With rev-vdW-DF2, we obtain for the (110) surface of WGeSi [I4mm] (9.2 Å film) a work function Φ of 4.67 eV.
With DFT (LDA), we obtain for P incorporated on the Se sublattice (P(Se)) (site 4 of 8) in NbW2MoSe8 [P3m1] (sublattice concentration 1/24) (remark: doubtful) a D(E) averaged from about 0.4 eV below to about 0.4 eV above E_F of 0.298 states/eV per atom.
With DFT-PBE, we obtain for the Cd3SSeTe(100) surface [Imm2] (slab thickness = 6.6 Å) an electron affinity (EA) of 4.15 eV.
Calculations on PdTe2 [Pa-3] with DFT-PBE yield an a of 6.687 Å, a crystal density of 8.034 g cm⁻³, a ⟨d_NN⟩ of 2.765 Å and an average distance between Te and its 4 nearest neighbours of 2.818 Å. Measurements on PdTe2 (Cd(OH)2 (C6) type, P-3m1) find a density of 8.3 g/cm³ (single crystal, X-ray density).